DFT results

monoclinic HfO2 in P21/c, Os on Hf's site, charge 0, spin 1, about C1 symmetry, nucleus: O with 3 Hf at 2.07 to 2.13 Å, 2.71 Å from the atom with the most spin / DFT-HSE06 / isotropic ¹⁷O hyperfine coupling a: -12.7 MHz / axial ¹⁷O hyperfine coupling b (A∥ = a + 2b): -3.62 MHz / quadrupole coupling eQVzz/h of ¹⁷O: 1.53 MHz / field-gradient asymmetry η: 0.45 / net spin on the atom (in its Voronoi cell): 0.048 electrons / net s spin on the atom (in its PAW sphere): 0.003 electrons